Simulation summary

* P substituting for Ru at the coincidence interface of RuAl(110) with Ti-terminated TiN(111), 1.64 nm² of interface per solute atom, surface cell ratio 13:21, relative rotation 11.3°, residual TiN strain 1.7% / -1.2%: r2SCAN (remark: not checked against measurements; an idealized interface, with no sites tried inside the TiN; a lower, rearranged form isn't counted; the conductor would break within itself first) energy of segregation to the TiN free surface created by fracture, from a substitutional site in bulk RuAl (negative if exothermic) -2.68 eV
* substitutional S on the Ru site at the RuAl(110)/Ti(0001) coincidence interface, one solute per 1.26 nm² of interface, lattice-matched at 10:18 surface cells with a 5.3° twist, mismatch strain of -2.2% and -4.2% taken up by Ti: r2SCAN (remark: not checked against measurements; an idealized interface, with no sites tried inside the Ti; the conductor would break within itself first) surface segregation energy of a substitutional solute from bulk RuAl onto the RuAl fracture surface (< 0 when bound) -2.84 eV